First-principles data

Formula, Space group, System, Theory, Remark, Result
amorphous indium gallium zinc oxide with an atomic ratio of In:Ga:Zn = 1:3:6, -, "Zn atom (bonded to 4 O; 3.91 Å from the defect) at interstitial H (charge -1; as H on metal; nearest metals Zn at 1.7 Å, Zn at 1.8 Å, Zn at 1.9 Å, Zn at 2.4 Å and Ga at 3.1 Å)", r2SCAN meta-GGA, "not checked against measurements; a learned potential made the glass; usually not the lowest form at this charge; includes a lasting rearrangement of the glass; without the cell's charged background, about 0.2 eV higher per unit of positive charge; with the core hole its sign may differ", initial-state Zn 1s binding-energy shift (relative to its element's mean in the defect-free film) 0.06 eV; initial-state Zn 1s binding-energy shift (relative to the same atom without the defect) -0.20 eV
MoF6 on O-precovered Mo(321) (10.8 O/nm²), -, 1.11 nm² cell, RPBE//rev-vdW-DF2, "the same calculation in rev-vdW-DF2 missed its lab check on clean surfaces; the layer rearranges into a higher form than its reference, and a lower one may exist; it may split as it lands", adsorption energy (negative if bound) -0.33 eV
C-type (bixbyite) Y2O3(111) without adsorbates, -, "F atom (in C5HF6O2; bonded to C; one of 5 alike) of reacted hexafluoroacetylacetone (enol) (split into C5HF6O2 (on Y) and H (on O)), coverage 0.52 per nm²", r²SCAN ΔSCF on r²SCAN+rVV10 geometries, "its lab check passed, but had no case like this; other products may be lower", "core-level F 1s binding energy (from the vacuum level of the adsorbate-free surface, calibrated to one measured line) 694.15 eV"
OsAl, Pm-3m, "I trapped at a vacancy of Os, I next to 8 Al and 6 Os, including the vacancy's formation, I taken from I2 gas, removed Os referred to the pure element", RPBE on rescaled r²SCAN geometries, not checked against measurements, solution energy (without zero-point energy) 4.53 eV; solution energy (with zero-point energy from r2SCAN) 4.55 eV
W(110) with no preadsorbed species, -, "band of the rock of CH3 bonded to C (mixed with the twist of CH2 bonded to C and S; the higher in wavenumber of 2 such; one mode per cell) at the reacting site after the step EtSH → SEt* + H* (EtSH dissociates at a bond to H), 1.1 nm² cell", rev-vdW-DF2, not checked against measurements; the product may have lower forms, "infrared intensity (per cell, field normal to the surface) 0.6 km/mol"
an O vacancy holding one H in amorphous In-Ga-Zn oxide (In:Ga:Zn = 3:1:2), -, mean over sites, r²SCAN + transition-state theory, a learned potential made the glass; not checked against measurements; in r2SCAN it would probably ionise first at some sites, "log10 of the lowest-barrier hop's rate per second (charge +1, H moves among the metals, at 100 °C) -7.9; log10 of the lowest-barrier hop's rate per second (charge +1, H moves among the metals, at 250 °C) -2.1; log10 of the lowest-barrier hop's rate per second (charge +1, H moves among the metals, at 400 °C) 1.2"
interstitial C at the coincidence interface of IrAl(110) with O-terminated α-quartz SiO2(0001), -, "one solute atom per 1.27 nm², matched at 10:6 surface cells, rotated by 0°, SiO2 strained by 1.4% and -0.6%", RPBE, "the same calculation in r2SCAN missed its lab check; an idealized interface, with no sites tried inside the SiO2; the partner has distorted; the conductor would break within itself first; the fracture surfaces are metastable; the bare oxygen-rich face may have a lower form", Rice-Wang change in the work of separation per solute atom (negative if embrittling) (solute on the IrAl fracture surface) 0.51 eV
decomposition of surface-bound N2H4 to surface-bound NH2NH and H on Rh(111) with 3.0 coadsorbed PF3 per nm², -, 1.01 nm² cell, RPBE//rev-vdW-DF2, -, "activation barrier from the adsorbed reactant 1.03 eV; reverse activation barrier from the separately adsorbed products 1.15 eV; energy of the transition state less that on the clean surface, both relative to the gas 0.00 eV"
titanium disilicide, No. 63, "Pt diffusing by the vacancy mechanism, on Ti's site, paired with a vacancy of Ti, axes a < c < b, rich limits set by the pure elements or spontaneous vacancies, ignoring other compounds", optB86b-vdW on r²SCAN geometries, the same calculation in r2SCAN missed its lab check; diffusion in real samples may be far faster, activation energy of diffusion with equilibrium vacancies (Ti-rich) 6.31 eV; activation energy of diffusion with equilibrium vacancies (Si-rich) 4.62 eV
wurtzite Al0.67Sc0.33N with 2.08% of the anions replaced by As, -, "stress-free, one quasi-random Al32Sc16N47As cell, lowest unconstrained path found for polarization reversal in 48 formula units", HSE06 on r²SCAN+rVV10 geometries, not checked against measurements, switching barrier 56.3 meV per formula unit
α-cristobalite SiO2(101) with 4.9 single silanols per nm², -, "N atom (in C6H18N3Ta; bonded to 2 C and Ta; one of 3 alike) of the adsorbed product of the step O-Ta(NMe2)4* + H → O-Ta(NMe2)3* + HNMe2 (earlier: Ta(NMe2)5 binds at O-H and loses NMe2 as HNMe2), coverage 0.61 per nm²", HSE06 ΔSCF on r²SCAN+rVV10 geometries, not checked against measurements; the product may have lower forms, "core-level N 1s binding-energy shift (relative to N bonded to 2 C and Ta in gaseous Ta(NMe2)5, a mean over 5 such atoms) 0.85 eV"
"Pt(MeCp)Me3 adsorbed on aminated monoclinic HfO2(001), with 3.8 bridging NH2 and 3.8 bridging OH per nm²", -, "coverage 0.95 per nm², intact", rev-vdW-DF2//r²SCAN+rVV10, "not checked against measurements; the surface is metastable, as it has a lower form", adsorption energy (negative if bound) -0.55 eV
"free-standing ZrO2 slab (parent phase: tetragonal P42/nmc, orientation: (101), cation layers: 6)", -, "indexed on a 3.6 × 3.6 × 5.2 Å cell, with 2 H2O taken up on each face, doped with 1 Sr for Zr and 1 O vacancy per 45 Å² cell, dopants in the outermost cation layer", r²SCAN+rVV10, not checked against measurements, solution energy (taking up rock-salt SrO and giving off monoclinic ZrO2) -1.420 eV per Sr
aqueous Ge-Si scission with F⁻ as the etching species (GeH2(SiH3)-SiH3 cluster for SiGe), -, "1 further explicit water, etchant at 1 mol/L, direct path with no adduct", r²SCAN-D4/SMD//B3LYP-D4, "this method missed its lab check; with so few waters the separated reactants lie too high, so the etchant seems too reactive", "Gibbs energy of the reactant complex relative to the separated reactants (25 °C) 27.9 kJ/mol; Gibbs energy of the first transition state relative to the separated reactants (Ge-F forms, Ge-O forms and Ge-Si breaks, 25 °C) 130.4 kJ/mol; Gibbs energy of the intermediate relative to the separated reactants (with the bond broken and a new group on the center, 25 °C) 124.3 kJ/mol; Gibbs energy of the second transition state relative to the separated reactants (H transfer, 25 °C) 123.8 kJ/mol; Gibbs energy of the product complex relative to the separated reactants (25 °C) 37.7 kJ/mol"
triniobium aluminide, No. 223, "random vacancies on the Al sublattice, 6.2 per 100 lattice sites, or 25% of the Al sites", r²SCAN on PBEsol geometries, the lattice partly rebuilt itself on relaxing; not fully relaxed, density of states at the Fermi level 1.0 states/(eV atom)
beta-gallium oxide, -, "Ca–H complex (Ca_{Ga}–H_{i}), charge +1, spin 1/2, on the Ga site with 6 O at a mean 2.00 Å, about C1 symmetry, nucleus: O with 2 Ga at 1.90 to 2.07 Å and 1 Ca at 2.31 Å, with the most spin", DD-PBE0 on HSE06 geometries, -, isotropic ¹⁷O hyperfine coupling a -57.1 MHz; axial ¹⁷O hyperfine coupling b (A∥ = a + 2b) -127 MHz; quadrupole coupling eQVzz/h of ¹⁷O -14.3 MHz; net spin on the atom (in its Voronoi cell) 0.861 electrons